{"compound": "YFe2H6", "space_group": "P4/nmm", "method": "r2SCAN meta-GGA", "E_f [eV atom⁻¹]": -0.17}
{"compound": "Y-Mg-Zn compound YMgZn", "space_group": "P-62m, No. 189", "method": "r2SCAN meta-GGA", "E_f [eV atom⁻¹]": -0.32}
{"compound": "Cu2ZnSiTe4", "space_group": "I-4", "method": "DFT (PBE)", "E_f [eV atom⁻¹]": -0.18}
{"compound": "Cs2Au2SnS4", "space_group": "Fddd", "method": "r2SCAN meta-GGA", "E_f [eV atom⁻¹]": -0.85}
{"compound": "ordered CuI0.25Br0.75", "space_group": "Amm2, No. 38", "method": "r²SCAN+rVV10", "E_f [eV atom⁻¹]": -0.25}
{"compound": "V4WO13", "space_group": "Pmm2", "system": "no spin", "method": "r2SCAN meta-GGA", "E_f [eV atom⁻¹]": -2.42}
{"compound": "Li-Pt-Al compound LiPt2Al", "space_group": "I4/mmm, No. 139", "method": "r2SCAN meta-GGA", "E_f [eV atom⁻¹]": -1.01}
{"compound": "orthorhombic YbAlO3", "method": "HSE06 hybrid DFT", "E_f [eV atom⁻¹]": -3.29}
{"compound": "SrZnSi2N4", "space_group": "P6_322, No. 182", "method": "r2SCAN meta-GGA", "E_f [eV atom⁻¹]": -1.17}
{"compound": "FeB-type HfSi", "method": "r2SCAN meta-GGA", "E_f [eV atom⁻¹]": -0.86, "experimental value": "formation enthalpy = -34 kcal/mol (298 K, listed as formation energy)"}
{"compound": "PrTi3Bi4", "space_group": "Fmmm", "method": "r2SCAN meta-GGA", "E_f [eV atom⁻¹]": -0.52}
{"compound": "BaY2H7", "space_group": "I4/mmm", "method": "r2SCAN meta-GGA", "E_f [eV atom⁻¹]": -0.68}